* rhombohedral Co4Ir3 (R3m, #160), +2% uniaxial strain along [1-100]: HSE06 hybrid DFT density of states within about 0.2 eV of the Fermi level 0.421 states/eV per atom, spin polarisation near the Fermi level -17.20 %, largest spin moment on one atom 2.216 μB
* InTe (Fm-3m), -1.2% uniaxial strain along [111]: r2SCAN-L density of states within about 0.2 eV of the Fermi level 0.523 states/eV per atom, mean Fermi velocity 8.608 10⁵ m/s, energy relative to the unstrained cell 0.209 meV/atom, uniaxial stress, positive in tension -0.433 GPa
* Zn2Ge3 (C2/m): optB86b-vdW density of states within about 0.2 eV of the Fermi level 0.403 states/eV per atom
* C16H11ClO (P1): GW (G₀W₀@r2SCAN) theoretical band gap 4.16 eV
* NbSi (Cmmm): LDA (VWN) density of states within about 0.2 eV of the Fermi level 0.524 states/eV per atom, mean Fermi velocity 7.244 10⁵ m/s
* tetragonal GaKGeO4 (I-4, #82), -3% uniaxial strain along [110], other dimensions held: HSE06 hybrid DFT theoretical smallest direct gap 3.934 eV
* tetragonal ordered Zn0.2Hg0.8Se0.4Te0.6 (I-4m2, #119): DFT-LDA formation energy -0.16 eV/atom
* cubic CaHg2Ge (Fm-3m, #225): PET-OMAD-S (machine-learned potential) volume 22.5 Å³/atom